DFT results

According to HSE06, TiTaSi<sub>2</sub>C<sub>4</sub> (P3m1) has a D(E) averaged from about 0.2 eV below to about 0.2 eV above E<sub>F</sub> of 0.222 states/eV per atom. At the r2SCAN level, MnCu<sub>2</sub>Ba<sub>2</sub>O<sub>2</sub>Se<sub>2</sub> (I4/mmm) shows a D(E) averaged from about 0.2 eV below to about 0.2 eV above E<sub>F</sub> of 0.085 states/eV per atom, a spin polarisation near the Fermi level of -30.32 % and a largest single-site spin moment (m<sub>max</sub>) of 4.212 μ_B. At the HSE06 level, ScTeSe (Cm) shows a D(E) averaged from about 0.2 eV below to about 0.2 eV above E<sub>F</sub> of 0.236 states/eV per atom. According to HSE12, Au<sub>3</sub>RhV<sub>4</sub> (I4/mmm) (on the lattice of Ta4RhAu3) (remark: doubtful: the cells may be in different spin or electronic states, so their differences needn't come from the stated change) has a D(E) averaged from about 0.2 eV below to about 0.2 eV above E<sub>F</sub> of 0.251 states/eV per atom. According to LDA, D022 VAl3 (I4/mmm) (+1% biaxial strain in the (110) plane) has a D(E) averaged from about 0.2 eV below to about 0.2 eV above E<sub>F</sub> of 0.247 states/eV per atom, a mean Fermi speed of 2.047 10⁵ m/s, an energy relative to the unstrained structure of 2.943 meV atom⁻¹ and an average in-plane stress (tensile positive) of 3.327 GPa. At the r²SCAN+SOC level, Zr<sub>3</sub>HfCN<sub>3</sub> (P3m1) shows a D(E) averaged from about 0.2 eV below to about 0.2 eV above E<sub>F</sub> of 0.256 states/eV per atom. According to MS0, Tl<sub>2</sub>Mg<sub>6</sub>N (Fm-3m) has a D(E) averaged from about 0.2 eV below to about 0.2 eV above E<sub>F</sub> of 0.424 states/eV per atom. According to AM05, ruthenium monoboride (P-6m2) (-2% biaxial strain in the (10-10) plane) has a D(E) averaged from about 0.2 eV below to about 0.2 eV above E<sub>F</sub> of 0.286 states/eV per atom, a mean Fermi speed of 6.559 10⁵ m/s, an energy relative to the unstrained structure of 19.07 meV atom⁻¹ and an average in-plane stress (tensile positive) of -15.60 GPa.